Computed values

compound & case & theory & remark & net Rh deposition per ALD cycle at 200 °C [atoms/nm²] & net Rh deposition per ALD cycle at 300 °C [atoms/nm²] & net Rh deposition per ALD cycle at 400 °C [atoms/nm²] \\
\hline
three-reactant thermal ALD of rhodium on the Rh(211) facet, with a Rh(CH2CHCH2)(CO)2 dose, then an O2 dose, then a H2 dose & doses: 10 Pa for 2 s then 100 Pa for 10 s then 100 Pa for 10 s, with 5 s purges & a mean-field microkinetic model on r2SCAN+rVV10//rev-vdW-DF2 (worse than guessing on published processes) & this model missed its lab check; every site acts as a step edge in the model; the precursor already loosens a ligand as it lands; the model has no sink for the precursor's carbon, so any that stays limits growth; saturation is unsure, as dense layers rebuild the surface; the slab's lower magnetic state isn't used; self-limited growth & 4.3 & 18 & 14 \\